First-principles data

r²SCAN+rVV10 predicts that trigonal B2NSb (No. 156) has an electronic density of states near the Fermi level (within about 0.4 eV) of 0.208 states/eV per atom.
r2SCAN gives NbP2 (C2/m) (+1% biaxial strain in the (001) plane) a calculated band gap E_g of 0.00 eV.
GFN1-xTB (tight binding) predicts that tungstenite (tungsten disulfide) (No. 194) (remark: doubtful: it relaxed to a cell whose proportions differ from the given one's by over 8%) has a calculated direct band gap of 2.151 eV. Experiment gives WS2 (P63/mmc) a smallest direct gap of 1.98 eV (300 K, A exciton transition energy, exciton binding not added).
r²SCAN+D3(BJ) predicts that 1T-PtS2 (P-3m1) (+2.25% shear strain between [1-100] and [0001]) has a calculated direct band gap of 0.989 eV.
PBEsol gives trigonal Al3Ni2Pt (No. 156) (-0.5% biaxial strain in the (10-10) plane) an electronic density of states near the Fermi level (within about 0.2 eV) of 0.496 states/eV per atom, an energy difference ΔE with respect to the unstrained lattice of 0.528 meV atom⁻¹ and an average of the two in-plane principal stresses (tension taken as positive) of -1.269 GPa.
HSEsol gives Cs2CrClBr5 (I4mm) (spins ferromagnetic) a largest on-site spin moment of 2.338 μ_B.
r²SCAN+rVV10 gives monoclinic ordered Sn2HgS1.5Te1.5 (No. 6) (at 1 GPa) a calculated direct band gap of 0.796 eV.
rVV10 gives cubic neon (No. 229) a calculated band gap E_g of 11.72 eV. In the lab, Ne (solid) shows a band gap of 21.58 eV (from exciton series limit, J=3/2).
HSE06 gives orthorhombic hafnium diselenide (No. 29) a formation enthalpy of -1.34 eV atom⁻¹.
PET-OMat-S (machine-learned potential) predicts that tetragonal Fe2InMn (No. 123) has a G_VRH of 45.37 GPa, an aggregate Young's modulus Y (VRH) of 118.7 GPa, a C11 of 136.8 GPa, a C12 of 122.4 GPa, a C13 of 67.71 GPa and a C33 of 143.9 GPa.
N12-SX predicts that tetragonal Cu2HgO2Se2Sr2 (No. 139) has a calculated band gap E_g of 0.00 eV.
SCAN+rVV10 gives hexagonal Al3CoGaRuSc3 (No. 174) an electronic density of states near the Fermi level (within about 0.4 eV) of 0.529 states/eV per atom.
LDA predicts that In3Al2B3P8 (P222) has a calculated direct band gap of 0.480 eV.
PBEsol gives tetragonal Pb4S3Se2Sn (No. 139) (+3.6% biaxial strain in the (110) plane) a cell volume per atom of 28.2 A^3/atom.
G0W0+BSE predicts that orthorhombic ordered InOCl0.5Br0.5 (No. 25) (on the lattice of Tl2O2ClBr) has a RI at 589 nm (incl. excitons) of 1.936.
GLLB-SC gives cubic double perovskite strontium aluminum niobate (+2.4% uniaxial strain along [111]) (remark: doubtful: the result may have an error that comes from the set-up or the analysis) a hole effective mass m_h* harmonically averaged over directions of 1.441 m_0.